Calculated properties

compound, method, minimum interfacial distance [Å], interfacial dipole shift [eV]
CuAlSe2(110) covered by WB2(0001), r2SCAN+rVV10, 2.52, 0.725
Ca2Sn(001) covered by Ca(100), r2SCAN+rVV10, 3.16, 0.0757